First-principles data

Within r2SCAN, In2AlGaO6 [R3] (remark: doubtful: it includes the strain energy of another functional's geometry) is found to have an energy of mixing ΔE_mix (reference states: InAlO3 and InGaO3, both in space group R32) of -1.222 meV per atom.